formula, symmetry, system, functional, remark, result
SiH(CH₃)₃ + HCl → SiCl(CH₃)₃ + H₂ (gas-phase protonolysis), -, -, transition-state theory with Eckart tunneling on PBE0-D3(BJ)//ωB97X-D3(BJ), the same calculation in ωB97M-V missed its lab check on rates, "log10 of the rate constant in cm³ molecule⁻¹ s⁻¹ (100 °C, high-pressure limit) -29.1; log10 of the rate constant in cm³ molecule⁻¹ s⁻¹ (200 °C, high-pressure limit) -25.7; log10 of the rate constant in cm³ molecule⁻¹ s⁻¹ (300 °C, high-pressure limit) -23.4; log10 of the rate constant in cm³ molecule⁻¹ s⁻¹ (400 °C, high-pressure limit) -21.8"
neutral Co atom interacting with a second neutral Co atom in vacuum, -, lowest unrestricted SCF solution located, scalar-relativistic r2SCAN, -, expectation value of S² (0.25 Å apart) 2.01; expectation value of S² (0.3 Å apart) 6.00; expectation value of S² (0.35 Å apart) 2.01; expectation value of S² (0.4 Å apart) 2.01; expectation value of S² (0.45 Å apart) 2.00; expectation value of S² (0.5 Å apart) 2.71
"initially bare Al(110), after adsorbing 17.8 F per nm²", -, 0.90 nm² cell, RPBE//r2SCAN+rVV10, "a rebuilt layer, which a real surface needn't reach; r2SCAN+rVV10 missed its lab check on level shifts", work function 3.78 eV; change in work function from the unmodified surface -0.25 eV
bare Cu(111), -, "ordered monolayer of the thiol C11H22S (R-SH → RS* + ½ H2, R = undec-10-enyl), 3.64 molecules per nm², 1 per cell", BEEF-vdW on rev-vdW-DF2 geometries, not checked against measurements, work function of the uncoated surface 4.99 eV
gas-phase dissociative electron attachment e⁻ + ZnMe(OEt) → Zn(OEt) + CH3⁻, -, -, r2SCAN-D4//ωB97X-D3(BJ), not checked against measurements, thermochemical threshold energy at 0 K 3.13 eV
a-SiO₂ with 4.1 surface OH sites per nm², -, "band of the rock of CH3 bonded to Si (2 modes per cell) at the reacting site after the step O-H* + SiMe2(NMe2)2 → O-SiMe(NMe2)2* + CH4, in-plane cell area of 1.5 nm²", r2SCAN+rVV10, "not checked against measurements; one small patch, and a learned potential made the glass; the product may have lower forms", "infrared intensity (per cell, field normal to the surface) 7.0 km/mol"
Mn at the [11̄0]-tilt Σ3 (111) symmetric grain boundary in bcc Mo, -, "substituted for Mo, areal solute concentration 5.82 atoms/nm²", r2SCAN, -, "shortest Mn-Mo distance 2.31 Å; Bader charge of the Mn solute -0.22 e; expansion normal to the boundary, relative to the clean one -0.30 Å"
reaction Cu(iPr-amd)* → Cu(CH3CH(CH2)NC(CH3)NCH(CH3)CH3)* + H* on Al-terminated θ-CuAl2(001) precovered with 21.9 Cu per nm², -, "1.83 nm² cell, iPr-amd: N,N'-diisopropylacetamidinate", harmonic transition-state theory on RPBE//rev-vdW-DF2, "the surface itself rearranges; the layer rearranges into a lower form than its reference; counts from the reactant's rearranged layer; the top may be too high, as its layer is in a higher form than the reactant's; the layer is metastable; may be too fast, as any rise to the separated fragments isn't counted", log10 of the forward rate constant in s⁻¹ (200 °C) -4.0; log10 of the forward rate constant in s⁻¹ (300 °C) -1.2; log10 of the forward rate constant in s⁻¹ (400 °C) 0.8
monoclinic HfO2, P21/c, -, optB88-vdW//rev-vdW-DF2, not checked against measurements, harmonic enthalpy of formation at 298 K (from solid Hf and O2 gas at 1 bar) -3.756 eV/atom
beta-Ga₂O₃, "C2/m, monoclinic", "defect pair of substitutional F on the O site and substitutional C on the O site, charge 0, spin 1/2, on the O site with 3 Ga at a mean 1.91 Å and the O site with 3 Ga at a mean 1.87 Å, about C1 symmetry, nucleus: Ga with 1 C at 1.88 Å and 3 O at 1.92 to 1.99 Å, 1.88 Å from the atom with the most spin", HSE06, this charge is never the stable one; the isotropic part lacks core polarization, isotropic ⁶⁹Ga hyperfine coupling a -248 MHz; axial ⁶⁹Ga hyperfine coupling b (A∥ = a + 2b) 7.37 MHz
aqueous half-reaction [VOF4(OH)]²⁻ + H⁺ + e⁻ ⇌ [VOF4]²⁻ + H2O, -, -, r2SCAN-D4/SMD//B3LYP-D4 with no outer waters, the same calculation in ωB97M-V/SMD missed its lab check; the method's mean absolute error on like measurements is 0.26 V, standard reduction potential vs SHE 0.68 V
In₂O₃ (amorphous), -, "O atom (bonded to 3 In; 3.21 Å from the defect) at interstitial H (charge -1; as a hydroxyl; nearest metals In at 2.6 Å, In at 2.7 Å, In at 3.0 Å, In at 3.2 Å and In at 3.2 Å)", r2SCAN, "such values missed their lab check; a learned potential made the glass; it may ionize in a larger cell; metals trap two of the electrons, and in HSE06 such forms are almost never as stable as charge +1; includes a lasting rearrangement of the glass", quadrupole coupling C_Q of ¹⁷O -2.50 MHz; field-gradient asymmetry η 0.62
reaction [Hg(H₂O)₆]²⁺ + CH₂N₅⁻ ⇌ [Hg(CH₃N₅)(OH)(H₂O)₂]⁺ + 3 H₂O in aqueous solution, -, "ligand, in any protonation state: 5-aminotetrazolate", r2SCAN-D4/SMD//B3LYP-D4 with 12 explicit outer waters, the same calculation in ωB97M-V/SMD missed its lab check; the method's mean absolute error on like measurements is 1.9 log units, log10 of the binding constant at 25 °C 8.0
cubic TiSrO₃, "Pm3̄m, cubic", "substitutional Co on the Ti site, each chemical potential set to the energy per atom of the pure element", HSE06, a hybrid suits this metal reservoir poorly; not checked against measurements, formation energy with Fermi level at valence band top (charge -1) 8.48 eV; formation energy with Fermi level at valence band top (charge -2) 10.09 eV
CH₃CHCHCCH adsorbed on the Al/Ir-terminated IrAl(110) surface, -, -, optB88-vdW//rev-vdW-DF2, the same calculation in rev-vdW-DF2 missed its lab check, adsorption energy (negative if bound) -2.61 eV; formation energy (against CH4(g) and H2(g)) 4.63 eV
the gas-phase reaction VMe4 + H2O → VMe3(OH) + CH4, -, -, r2SCAN-D4//PBE0-D3(BJ), not checked against measurements; the barrier from the reactants' complex may be much higher, "activation enthalpy at 298 K (one step, from separated reactants) 12.8 kJ/mol"
F atom loss from gaseous TaH₂F to form TaH₂, -, -, r2SCAN-D4//ωB97X-D3(BJ), not checked against measurements; a ground state's spin is unsure, bond dissociation energy at 0 K 6.89 eV
O₂* → 2 O* on C₂H₅-precovered Ru(101̄5) (5.9 C₂H₅/nm²), -, in-plane cell area 1.35 nm², r2SCAN+rVV10//rev-vdW-DF2, "the same calculation in rev-vdW-DF2 missed its lab check on clean surfaces' barriers; it may split as it lands; the layer has a lower arrangement that the search missed; the layer rearranges into a higher form than its reference, and a lower one may exist; the search may have missed a lower arrangement of the layer", activation barrier from the adsorbed reactant 0.11 eV
borophosphosilicate glass with a 3:2:14 molar ratio of boron to phosphorus to silicon (model composition Si₂₈B₆P₄O₇₅), -, "reaction P=O + H2O → P(OH)-OH of one molecule with one P=O bond, at an individual P=O group chosen for a low-lying transition state, bond distance 1.46 Å, target P bearing 4 O, the group's O linked to 1 P", PBE0-D3(BJ) on r2SCAN+rVV10 geometries, the glass is a bond-switching model; a higher saddle may lie on the way, theoretical gap of the cell at Γ (at the transition state) 7.35 eV
gas-phase reaction ZnEt2(NHMe2) → ZnEt2 + HNMe2, -, -, ωB97M-V//PBE0-D3(BJ), not checked against measurements, bond dissociation enthalpy at 298 K 43.5 kJ/mol; Gibbs energy of reaction at 298 K and 1 bar -4 kJ/mol; Gibbs energy of reaction at 500 K and 1 bar -39 kJ/mol; Gibbs energy of reaction at 700 K and 1 bar -73 kJ/mol
amorphous Ga-Zn mixed oxide with a molar Ga-to-Zn ratio of 2:1, -, "O atom (bonded to 2 Ga and 1 Zn; 2.50 Å from the defect) at an O vacancy holding one H (charge +1; as H on metal; the missing O was bonded to 3 Ga; nearest metals Ga at 1.8 Å, Ga at 2.0 Å, Ga at 2.3 Å, Zn at 3.2 Å and Ga at 3.3 Å)", HSE06 on r2SCAN geometries, such values missed their lab check; a learned potential made the glass, quadrupole coupling C_Q of ¹⁷O 5.67 MHz
*CH₂CHC → *CH₂CC + *H over Ir(211), -, -, rev-vdW-DF2, this method missed its lab check, activation barrier from the adsorbed reactant 0.42 eV
Mo_4 cluster on monolayer WSe₂, -, "lowest-energy structure found, unreacted with the surface", rev-vdW-DF2, the same calculation in r2SCAN+rVV10 missed its lab check; rests on an intact structure that is metastable against reacting with the surface, binding energy per atom against isolated adatoms (positive if bound) 2.67 eV; energy to detach one atom as an isolated adatom 3.83 eV; energy per atom relative to the bulk metal 3.24 eV; binding energy per atom against free atoms (positive if bound) 3.52 eV; energy to split into adsorbed clusters of 2 and 2 atoms 3.03 eV
oxygen vacancy in amorphous InGaZnO₄ (cooling rate 270 K/ps), -, "sample size 32 (sites that can act as electron traps), Fermi level at EC", HISS, a learned potential made the glass; not checked against measurements, share of sites whose stable charge is 0 69 %; share of sites whose stable charge is +2 31 %